Task: estimate the DFT (r2SCAN) result for SnPbSTe(010) surface (Cm, monoclinic) (6.6 Å film) (remark: doubtful: it includes the strain energy of another functional's geometry).
Answer: specific surface energy 0.4 J m⁻²

Q: What does HSE06@PBE give for KLiNb2O6 (potassium lithium niobium oxide) (P1, triclinic)?
A: The calculated largest spacing between adjacent energy levels near the Fermi level is 5.974 eV and the calculated HOMO-LUMO energy gap ΔEHL is 5.974 eV.

Q: What does DFT (r2SCAN) give for the (100) surface of MnP-type NiSi (Pnma) (7.6 Å film) (remark: doubtful: it includes the strain energy of another functional's geometry)?
A: The specific surface energy is 2.3 J m⁻².

Q: What does DFT (PBEsol) give for As substituting for S in CdHgSTe (R3m) (1 in 7)?
A: The calculated HOMO-LUMO energy gap ΔEHL is 0.000 eV.